First-principles data

| compound | symmetry | system | method | remark | result |
|---|---|---|---|---|---|
| Bi3SbTe6 | R-3m | Si on Te's site, an ordered alloy, on the 6c site with 3 Bi neighbours at a mean 3.07 Å | hybrid DFT (HSE06) | a charge may not be stable; this method missed its lab check | highest stable charge state 4 e |
| C replacing Si near the SiO₂/4H-SiC interfaces on both polar faces (model 3) | - | in 4H-SiC, 3.8 Å from C-face SiO₂/4H-SiC(000-1) interface 2, site coordinated by 4 C | DFT (r2SCAN) | one site in one model; shallow levels aren't counted | stable charge state q for all Fermi levels in the 4H-SiC gap 0.00 e |
| reaction SiH3N(CH3)2* → SiH2N(CH3)2* + H* on Si-terminated PtSi(011) (axes b < a < c) precovered with 3.8 CH2CHCH2 per nm² | - | 1.58 nm² of surface per periodic cell | r2SCAN+rVV10//rev-vdW-DF2 | the same calculation in rev-vdW-DF2 missed its lab check on clean surfaces' barriers; any barrier to entering the layer is left out | transition-state energy relative to the gas-phase reactant -0.18 eV |
| cyclo[C(CO)CHCHCHCH] adsorbed on Pt(111) | - | - | rev-vdW-DF2 | this method missed its lab check on binding energies | ΔG of adsorption at 200 °C and a pressure of 10 Pa, harmonic adsorbate model -1.73 eV; ΔG of adsorption at 300 °C and a pressure of 10 Pa, harmonic adsorbate model -1.42 eV; ΔG of adsorption at 400 °C and a pressure of 10 Pa, harmonic adsorbate model -1.11 eV |
| β-gallia | #12 | F(O)–V(Ga), with the Ga site 4-coordinated by O (⟨d⟩ = 1.84 Å) and the O site 3-coordinated by Ga (⟨d⟩ = 1.91 Å), net spin moment 3 μ_B at q = +1, 2 μ_B at q = 0, q = +1 metastable | DFT (r2SCAN) | one charge would lose its carrier to a band; such values missed their lab check | effective phonon energy at charge +1, +1/0 configuration coordinate 24 meV; Franck–Condon relaxation energy in charge state 0 after a vertical transition from charge state +1 0.70 eV; HR factor, q = 0, starting at the q = +1 geometry 16; effective phonon energy at charge 0, +1/0 configuration coordinate 33 meV; emission FWHM at 0 K for electron capture in charge state +1 0.41 eV |
| bare Co(0001) surface | - | Cl atom (bonded to W) of intact adsorbed WCl5, coverage 1.19 × 10¹⁴ cm⁻² | RPBE ΔSCF on r2SCAN+rVV10 geometries | its lab check passed, but had no case like this; a charge-transfer final state, so the main line may lie higher | Cl 2p3/2 core-level binding energy relative to E_F (calibrated against one experimental peak) 197.84 eV |
| amorphous oxide of In and Ga in the atomic ratio 2:1 | - | O atom (bonded to 3 In and 1 Ga at 1.85 to 2.36 Å) (the lower in coupling of 2 such), pristine, quenched model 3 | DFT (r2SCAN) | such values missed their lab check; a learned potential made the glass | ¹⁷O QCC (C_Q) -2.60 MHz; η (EFG) 0.80 |
| TaN (tantalum mononitride) | #187 | vacancy-mediated migration of sodium, occupying the Ta lattice site, associated with a missing Ta atom | PBEsol on r2SCAN geometries | the same calculation in r2SCAN missed its lab check; a structure wasn't relaxed in its final electronic state | activation energy for diffusion with a frozen-in vacancy concentration 2.21 eV |
| monoclinic HfO2 | P21/c | Sc on Hf's site next to interstitial Cu, net spin 1 μB at charge +1 and 0 μB at charge 0 | DD-r2SCAN | the host also self-traps holes; such barriers missed their lab check, and real ones can be far lower | Marcus activation energy for hole capture by the defect in charge state 0 0.55 eV |
| ordered In₀.₅Al₀.₅P | #115 | Be(Al) | DFT (r2SCAN) | - | Bader charge on Be for defect charge state q = 0 1.61 e; Bader charge on Be for defect charge state q = -1 1.62 e |
| amorphous oxide of In and Zn in the atomic ratio 1:2 | - | O atom (bonded to 1 In and 3 Zn; 3.50 Å from the defect) at an O vacancy (charge +2; the missing O was bonded to 5 Zn; nearest metals Zn at 2.0 Å, Zn at 2.1 Å, Zn at 2.1 Å, Zn at 2.5 Å and Zn at 2.5 Å) | DFT (r2SCAN) | not checked against measurements; a learned potential made the glass; includes a lasting rearrangement of the glass; without the cell's charged background, about 0.2 eV higher per unit of positive charge; with the core hole its sign may differ | initial-state O 1s core-level shift (CLS) from the mean O binding energy in the defect-free film -0.93 eV; initial-state contribution to the O 1s binding energy shift, referenced to the same atom with no defect present -0.46 eV |
| GaN(10-10) with 1.0 × 10¹⁴ NH₂ cm⁻² replaced by Cl, starting from one NH₂ per top Ga and one H per top N | - | reaction NH2(surface) + 1/2 Cl2(g) → Cl(surface) + 1/2 N2(g) + H2(g), simulation cell with a 0.99 nm² cross-section parallel to the surface | rev-vdW-DF2//r2SCAN+rVV10 | not checked against measurements | avg. reaction energy, zero to current coverage -1.11 eV |
| F-43m CdTe host with phosphorus incorporated at 1.56% of the tellurium lattice positions (2.3×10²⁰ cm⁻³) | - | ordered neutral dopants, r2SCAN+rVV10 lattice parameters of the pristine host, spin-orbit coupling neglected | DFT (r2SCAN) | not checked against measurements | E_VBM − E_F 0.077 eV; energy difference between the conduction band edge and the Fermi level (E_c − E_F) 1.263 eV |
| F-43m ZnSe with [P_Se] = 1.4×10²¹ cm⁻³ (6.25% of Se sites) | - | periodically repeated neutral dopants, lattice constants fixed at the undoped r2SCAN values, no SOC | TASK on r2SCAN geometries | not checked against measurements | E_VBM − E_F 0.179 eV; energy difference between the conduction band edge and the Fermi level (E_c − E_F) 2.933 eV |
| short-circuited W(110)/Pca2_1-Hf₀.₅Zr₀.₅O₂(001)/W(110) heterostructure | - | 8 cation planes, ordered alloy, bcc W strained to fit the film, single-domain abrupt model, P vs cubic fluorite, top-interface electrode layer of Mo instead of W, P↓ away from the top | r2SCAN+rVV10 | not checked against measurements | out-of-plane electric field in the film (negative when opposite to the polarization) 2.3 MV/cm |
| Si0.5Ge0.5(100), with OH on each dimer's Si and H on its Ge, on alternate sides of the row | - | intact adsorbed BF3, coverage 0.82 per nm² | r2SCAN on r2SCAN+rVV10 geometries | one random arrangement of the alloy | adsorption-induced vacuum level shift ΔE_vac (relative to the surface without adsorbate) 0.56 eV |
| Ti_Al at the Σ5 (210)[001] STGB of CsCl-type NiAl | - | substitutional at the most compressed Al site, one solute per 0.73 nm² | DFT (r2SCAN) | not checked against measurements | energy change on moving the solute from a substitutional site in bulk NiAl to the segregation site -0.12 eV |
| F diffusion along the (11-21)[1-100] symmetric tilt grain boundary in hcp Ru | - | - | DFT (PBEsol) | the same calculation in r2SCAN missed its lab check | migration energy of the F–vacancy pair on Ru sites along [1-100] 1.98 eV; migration energy of the F–vacancy pair on Ru sites along [11-2-6] 2.12 eV; E_m(F_i) along [1-100] 0.80 eV; E_m(F_i) along [11-2-6] 0.80 eV |
| a-InGaZnO₄ with OH (reconstructed) + 3.4 HF nm⁻² | - | recoil ejection of ZnF from the surface, ZnF kicked as a unit along the outward surface normal, shared ligands included, bound by 3 Zn-O and 1 F-Zn bonds, Zn 1.29 Å below the topmost atom, 1.16 nm² supercell, T = 0 K | r2SCAN molecular dynamics | not checked against measurements; may be off, as the trajectory didn't conserve energy well; a learned potential made the glass; the threshold for a recoil of one of its atoms alone could be quite different | threshold recoil energy at which the Zn leaves as ZnF(OH) 8.47 eV |
| rearranged form of bare C54-TiSi₂(001), after adsorbing 5.1 O per nm² | - | reaction O(g) → O(surface), simulation cell with a 1.57 nm² cross-section parallel to the surface | RPBE//r2SCAN+rVV10 | not checked against measurements; a rebuilt layer, which a real surface needn't reach | avg. reaction energy, zero to current coverage -6.44 eV |
| amorphous oxide of In and Ga in the atomic ratio 1:2 | - | O atom (of a hydroxyl; neighbours Ga at 1.91 Å (which has 4 O), In at 2.29 Å (6 O), In at 2.33 Å (6 O); H at 0.991 Å; 0.99 Å from the defect) at interstitial H (charge +1; as a hydroxyl; nearest metals Ga at 2.4 Å, Ga at 2.5 Å, In at 2.5 Å, Ga at 2.6 Å and In at 2.8 Å) | HSE06 ΔSCF on r2SCAN geometries | a learned potential made the glass; without the cell's charged background, about 0.2 eV higher per unit of positive charge | O 1s core-level binding energy shift relative to the O average in the defect-free film 1.69 eV |
| conversion of the ring species cyclo[CCCHCHCH]* to cyclo[CCCCHCH]* with release of H* onto Si/Ti-terminated Ti₅Si₃(0001) | - | - | r2SCAN+rVV10//rev-vdW-DF2 | not checked against measurements; run without spin, with rev-vdW-DF2's change with spin added; the program warned about an electronic state | reaction energy relative to isolated adsorbed species, without coadsorbate interactions -1.05 eV |
| the gas-phase ligand exchange Zn(C2H5)2 + Al(N(CH3)2)3 → Zn(N(CH3)2)(C2H5) + Al(N(CH3)2)2(C2H5) | - | - | collision-limit rate theory on ωB97M-V//ωB97X-D3(BJ) | not checked against measurements; no saddle was found, and the real rate may be far lower; the pair may be trapped as a complex | decadic logarithm of an upper limit on the probability that a collision results in reaction at 100 °C in the high-pressure limit -5.6; decadic logarithm of an upper limit on the probability that a collision results in reaction at 200 °C in the high-pressure limit -4.1; decadic logarithm of an upper limit on the probability that a collision results in reaction at 300 °C in the high-pressure limit -3.2; decadic logarithm of an upper limit on the probability that a collision results in reaction at 400 °C in the high-pressure limit -2.6 |
| the reaction SiH4* + Cl* → SiH3* + HCl* on Ru/Si-terminated CsCl-type RuSi(110) precovered with 7.2 Cl per nm² | - | 0.97 nm² cell | optB88-vdW//rev-vdW-DF2 | the same calculation in rev-vdW-DF2 missed its lab check on clean surfaces' barriers; an adsorbed state may be short-lived; the surface itself rearranges; the layer rearranges into a higher form than its reference, and a lower one may exist | reverse activation energy relative to the separately adsorbed products 0.66 eV |